First-principles data

We ran r2SCAN with independent particles and HSE06's gap, where absorption reaches 1 per μm on the potassium mercury indium oxide KHg₂InO₄ [C2/m] (gap: HSE06, wavelength: 589, thickness: 500) (remark: by direct transitions alone, 0.66 eV above the indirect gap) and found that its threshold energy hν for an absorption coefficient of 1 per micron is 3.29 eV. We ran r2SCAN+rVV10 with independent particles and HSE06's gap, where absorption reaches 1 per μm on TaNbTe2I2 [Cm] (gap: HSE06, wavelength: 1064, thickness: 500) (remark: by direct transitions alone, 0.05 eV above the indirect gap) and found that its threshold energy hν for an absorption coefficient of 1 per micron is 1.11 eV. We ran r2SCAN with independent particles and HSE06's gap, where absorption reaches 1 per μm on wurtzite-stannite CZSiS and found that its threshold energy hν for an absorption coefficient of 1 per micron is 2.94 eV. We ran an independent-particle absorption spectrum (r2SCAN+D4, shifted to HSE06's gap) on tungstyl chloride [Cc] and found that its threshold energy hν for an absorption coefficient of 1 per micron is 3.54 eV, its ε∞ (IPA) is 4.50, its Abbe no. is 11.2, its polarization-dependent absorption edge shift is 0.21 eV, its absorption coefficient at 350 nm is 1.03 per μm and its calculated absorption onset relative to the band gap is 0.29 eV. When the mercury palladium fluoride Hg₂PdF₄ [Immm] is calculated with an independent-particle absorption spectrum (r2SCAN, shifted to HSE06's gap), the threshold energy hν for an absorption coefficient of 1 per micron is 2.91 eV, the ε∞ (IPA) is 3.87 and the calculated absorption onset relative to the band gap is 0.00 eV. We ran r2SCAN+rVV10 with independent particles and HSE06's gap, where absorption reaches 1 per μm on Zn₂SbBF₄ [P2₁2₁2₁] (remark: by direct transitions alone, 0.22 eV above the indirect gap) and found that its threshold energy hν for an absorption coefficient of 1 per micron is 3.68 eV. We ran r2SCAN with independent particles and G0W0's gap, where absorption reaches 1 per μm on MgCdGeSe₄ [Pnma] (gap: G0W0, wavelength: 589, thickness: 500) (remark: 0.45 eV above the gap) and found that its threshold energy hν for an absorption coefficient of 1 per micron is 2.83 eV. When the thallium yttrium telluride TlYTe₂ [R3̄m] (gap: own, wavelength: 2000, thickness: 500) is calculated with r2SCAN+rVV10 with independent particles and r2SCAN+rVV10's gap, where absorption reaches 1 per μm (remark: by direct transitions alone, 1.40 eV above the indirect gap), the threshold energy hν for an absorption coefficient of 1 per micron is 2.17 eV. When antiperovskite Na₃HTe is calculated with r2SCAN with independent particles and r2SCAN's gap, where absorption reaches 1 per μm (remark: by direct transitions alone, 0.18 eV above the indirect gap), the threshold energy hν for an absorption coefficient of 1 per micron is 3.57 eV. When the sodium barium titanium nitride Na₂BaTi₂N₄ [I4₁/acd] is calculated with r2SCAN with independent particles and HSE06's gap, where absorption reaches 1 per μm (remark: by direct transitions alone, 0.21 eV above the indirect gap), the threshold energy hν for an absorption coefficient of 1 per micron is 3.01 eV. When CaSiN2 [Pna21] (gap: HSE06, wavelength: 589, thickness: 500) is calculated with r2SCAN+rVV10 with independent particles and HSE06's gap, where absorption reaches 1 per μm (remark: by direct transitions alone, 0.27 eV above the indirect gap), the threshold energy hν for an absorption coefficient of 1 per micron is 5.15 eV. We ran r2SCAN with independent particles and G0W0's gap, where absorption reaches 1 per μm on the calcium aluminum selenide CaAl₂Se₄ [I422] (remark: by direct transitions alone, 0.20 eV above the indirect gap) and found that its threshold energy hν for an absorption coefficient of 1 per micron is 4.73 eV. When HfZrO₂Se₂ [P4mm] is calculated with r2SCAN with independent particles and HSE06's gap, where absorption reaches 1 per μm (remark: 0.37 eV above the gap), the threshold energy hν for an absorption coefficient of 1 per micron is 2.59 eV. We ran r2SCAN with independent particles and HSE06's gap, where absorption reaches 1 per μm on barium niobium gallium silicate [P321] (remark: by direct transitions alone, 0.10 eV above the indirect gap) and found that its threshold energy hν for an absorption coefficient of 1 per micron is 5.31 eV. When CdSb2Br2 [P-3m1] is calculated with r2SCAN with independent particles and rev-vdW-DF2's gap, where absorption reaches 1 per μm (remark: 0.42 eV above the gap), the threshold energy hν for an absorption coefficient of 1 per micron is 0.84 eV. We ran r2SCAN+rVV10 with independent particles and HSE06's gap, where absorption reaches 1 per μm on Si₂P₆O₃F₂ [P2] and found that its threshold energy hν for an absorption coefficient of 1 per micron is 1.36 eV. When GeAsSe [Cmc2₁] is calculated with an independent-particle absorption spectrum (r2SCAN+D4, shifted to HSE06's gap) (remark: by direct transitions alone, 0.31 eV above the indirect gap), the threshold energy hν for an absorption coefficient of 1 per micron is 1.91 eV. When Nb₂O₂Cl₃F [C2] is calculated with r2SCAN+rVV10 with independent particles and HSE06's gap, where absorption reaches 1 per μm (remark: by direct transitions alone, 0.30 eV above the indirect gap), the threshold energy hν for an absorption coefficient of 1 per micron is 2.03 eV. We ran r2SCAN+rVV10 with independent particles and HSE06's gap, where absorption reaches 1 per μm on SrSb2O2S2 [P-1] (remark: by direct transitions alone, 0.16 eV above the indirect gap) and found that its threshold energy hν for an absorption coefficient of 1 per micron is 1.98 eV. We ran r2SCAN with independent particles and HSE06's gap, where absorption reaches 1 per μm on CdSiSe₃ [I4̄2d] (remark: by direct transitions alone, 0.24 eV above the indirect gap) and found that its threshold energy hν for an absorption coefficient of 1 per micron is 2.92 eV. When RbInSi₂S₆ [I4/mcm] (gap: HSE06, wavelength: 589, thickness: 500) is calculated with r2SCAN+rVV10 with independent particles and HSE06's gap, where absorption reaches 1 per μm (remark: 0.50 eV above the gap), the threshold energy hν for an absorption coefficient of 1 per micron is 4.53 eV. We ran r2SCAN+rVV10 with independent particles and HSE06's gap, where absorption reaches 1 per μm on sodium tetrathiovanadate [I4̄3m] and found that its threshold energy hν for an absorption coefficient of 1 per micron is 1.95 eV. When Na₃InSiS₄ [P2₁] is calculated with r2SCAN with independent particles and HSE06's gap, where absorption reaches 1 per μm (remark: by direct transitions alone, 0.08 eV above the indirect gap), the threshold energy hν for an absorption coefficient of 1 per micron is 3.10 eV. We ran r2SCAN+rVV10 with independent particles and r2SCAN+rVV10's gap, where absorption reaches 1 per μm on bismuth thioiodide [Pmmn] (remark: by direct transitions alone, 0.11 eV above the indirect gap) and found that its threshold energy hν for an absorption coefficient of 1 per micron is 1.71 eV. When the cesium cadmium germanide Cs₂CdGe₄ [Imm2] (gap: own, wavelength: 1550, thickness: 500) is calculated with r2SCAN+rVV10 with independent particles and r2SCAN+rVV10's gap, where absorption reaches 1 per μm (remark: by direct transitions alone, 0.51 eV above the indirect gap), the threshold energy hν for an absorption coefficient of 1 per micron is 1.88 eV. When ZrOS [P213] is calculated with r2SCAN with independent particles and r2SCAN's gap, where absorption reaches 1 per μm (remark: by direct transitions alone, 0.65 eV above the indirect gap), the threshold energy hν for an absorption coefficient of 1 per micron is 3.50 eV. We ran r2SCAN+rVV10 with independent particles and HSE06's gap, where absorption reaches 1 per μm on the sodium barium phosphide Na₄BaP₂ [R3̄m] (remark: by direct transitions alone, 0.05 eV above the indirect gap) and found that its threshold energy hν for an absorption coefficient of 1 per micron is 1.65 eV. When the cesium silver telluride CsAg₃Te₂ [C2/m] is calculated with r2SCAN+rVV10 with independent particles and HSE06's gap, where absorption reaches 1 per μm, the threshold energy hν for an absorption coefficient of 1 per micron is 1.33 eV. When the potassium copper arsenide K₅CuAs₂ [P6₃/mmc] is calculated with r2SCAN+rVV10 with independent particles and HSE06's gap, where absorption reaches 1 per μm (remark: by direct transitions alone, 0.65 eV above the indirect gap), the threshold energy hν for an absorption coefficient of 1 per micron is 1.65 eV. When Zn3BeTe4 [R3m] is calculated with r2SCAN+rVV10 with independent particles and r2SCAN+rVV10's gap, where absorption reaches 1 per μm, the threshold energy hν for an absorption coefficient of 1 per micron is 2.28 eV. We ran r2SCAN+rVV10 with independent particles and HSE06's gap, where absorption reaches 1 per μm on cadmium tetraphosphide [P2₁/c] (remark: by direct transitions alone, 0.27 eV above the indirect gap) and found that its threshold energy hν for an absorption coefficient of 1 per micron is 1.22 eV. We ran r2SCAN with independent particles and HSE06's gap, where absorption reaches 1 per μm on Ca4SnTe5 [I4/m] (gap: HSE06, wavelength: 589, thickness: 500) (remark: by direct transitions alone, 0.08 eV above the indirect gap) and found that its threshold energy hν for an absorption coefficient of 1 per micron is 1.76 eV.